Q: What does DFT-r2SCAN give for Cs₄Li₂PBi (space group #38)?
A: The onset of the high-absorption region (α ≥ 10/μm) is 2.034 eV, the spectral reflectance at 589 nm is 33.43 %, the index of refraction n for 589 nm light is 3.604, the absorption index k at 589 nm is 0.677, the index of refraction n for 193 nm light is 0.985 and the absorption index k at 193 nm is 0.858.

Task: estimate the PBEsol+D3(BJ) result for chalcopyrite MgSiAs₂ (space group #122).
Answer: onset of the high-absorption region (α ≥ 10/μm) 2.233 eV, spectral reflectance at 589 nm 38.80 %, index of refraction n for 589 nm light 4.295, absorption index k at 589 nm 0.183, index of refraction n for 193 nm light 1.347 and absorption index k at 193 nm 2.558

Task: estimate the DFT-r2SCAN result for GaAlNa₄F₁₀ (space group #12) (+1.8% shear strain between [100] and [010]).
Answer: onset of the high-absorption region (α ≥ 10/μm) 7.979 eV, spectral reflectance at 589 nm 2.086 %, index of refraction n for 589 nm light 1.338, absorption index k at 589 nm 0.000, index of refraction n for 193 nm light 1.427 and absorption index k at 193 nm 0.000

Q: What does DFT-HSE06 give for Pb₃Te₂Br₂ (space group #12) (+0.75% biaxial strain in the (001) plane)?
A: The onset of the high-absorption region (α ≥ 10/μm) is 2.191 eV, the spectral reflectance at 589 nm is 37.24 %, the index of refraction n for 589 nm light is 4.111, the absorption index k at 589 nm is 0.278, the index of refraction n for 193 nm light is 0.859 and the absorption index k at 193 nm is 1.315.

Task: estimate the DFT-PBEsol result for Zn₇PbS₇Se (space group #156).
Answer: onset of the high-absorption region (α ≥ 10/μm) 2.250 eV, spectral reflectance at 589 nm 27.66 %, index of refraction n for 589 nm light 3.191, absorption index k at 589 nm 0.284, index of refraction n for 193 nm light 2.140 and absorption index k at 193 nm 2.143

Q: What does r2SCAN+D3(BJ) give for trigonal Se (+1.5% shear strain between [11-20] and [0001]) (remark: doubtful: it relaxed to a cell whose proportions differ from the given one's by over 8%)?
A: The onset of the high-absorption region (α ≥ 10/μm) is 1.629 eV, the spectral reflectance at 589 nm is 34.59 %, the index of refraction n for 589 nm light is 3.759, the absorption index k at 589 nm is 0.582, the index of refraction n for 193 nm light is 1.669 and the absorption index k at 193 nm is 1.160.
Measurements on unstrained Se (P3121) find a refractive index of 3 (at 589 nm, in the basal plane, 298 K).

Q: What does mTASK give for C₅N₄ (space group #161) (+3% biaxial strain in the (11-20) plane)?
A: The onset of the high-absorption region (α ≥ 10/μm) is 7.778 eV, the spectral reflectance at 589 nm is 4.914 %, the index of refraction n for 589 nm light is 1.570, the absorption index k at 589 nm is 0.000, the index of refraction n for 193 nm light is 1.867 and the absorption index k at 193 nm is 0.000.

Q: What does HSEsol give for AlInIr₂Ti₂Mg₂ (space group #115) (+1% biaxial strain in the (001) plane)?
A: The onset of the high-absorption region (α ≥ 10/μm) is 1.878 eV, the spectral reflectance at 589 nm is 53.91 %, the index of refraction n for 589 nm light is 6.179, the absorption index k at 589 nm is 1.446, the index of refraction n for 193 nm light is 1.561 and the absorption index k at 193 nm is 2.626.

Q: What does HSE03 give for Ag₂CaS₂ (space group #164) (at 5 GPa)?
A: The onset of the high-absorption region (α ≥ 10/μm) is 3.612 eV, the spectral reflectance at 589 nm is 22.06 %, the index of refraction n for 589 nm light is 2.758, the absorption index k at 589 nm is 0.182, the index of refraction n for 193 nm light is 2.321 and the absorption index k at 193 nm is 1.855.

Task: estimate the DFT-HSE06 result for SnGe₃Se₃Te (space group #38) (+2% biaxial strain in the (100) plane).
Answer: onset of the high-absorption region (α ≥ 10/μm) 1.212 eV, spectral reflectance at 589 nm 61.79 %, index of refraction n for 589 nm light 5.378, absorption index k at 589 nm 3.952, index of refraction n for 193 nm light 1.282 and absorption index k at 193 nm 1.958

Q: What does DFT-PBEsol give for Bi₂TeO₆ (space group #64)?
A: The onset of the high-absorption region (α ≥ 10/μm) is 2.599 eV, the spectral reflectance at 589 nm is 22.80 %, the index of refraction n for 589 nm light is 2.826, the absorption index k at 589 nm is 0.059, the index of refraction n for 193 nm light is 2.569 and the absorption index k at 193 nm is 1.415.

Q: What does DFT-r2SCAN give for Li2GeS3 (space group Imm2)?
A: The onset of the high-absorption region (α ≥ 10/μm) is 3.789 eV, the spectral reflectance at 589 nm is 16.91 %, the index of refraction n for 589 nm light is 2.395, the absorption index k at 589 nm is 0.061, the index of refraction n for 193 nm light is 2.209 and the absorption index k at 193 nm is 1.506.